1. Hf2TiMoN4 (space group P2/m, no. 10): HSE06 calculated band gap 0.00 eV
2. GaAl2P2As (space group I-4m2, no. 119), +3% biaxial strain parallel to (001): r2SCAN energy relative to the unstrained cell 15.14 meV/atom, mean in-plane stress, positive in tension 3.738 GPa
3. MgScSi2 (space group P4/mmm, no. 123), using the MgScGe2 cell parameters: r2SCAN mean distance to the nearest neighbour 2.917 Å, mean distance from the Si site to its 12 nearest neighbours 2.973 Å
4. WMo2 (space group Cmcm, no. 63): PBEsol volume 15.4 Å³/atom
5. HgGaCl4 (space group P-1): rVV10 volume 27.0 Å³/atom
6. Cr2Ni3Pt3 (space group Fmmm, no. 69): PBEsol+SOC density of states within about 0.4 eV of the Fermi level 1.245 states/eV per atom, largest spin moment on one atom 2.501 μB, largest orbital moment on one atom, in size 0.079 μB
7. AlGa2PAs2 (space group I-4m2): LDA transverse speed of sound in a polycrystal 3.258 km/s, elastic Debye temperature 387.9 K
8. NaAg4I5 (space group I4/mmm, no. 139): PBEsol+D3(BJ) hole mass (harmonic mean over directions) 0.562 m_e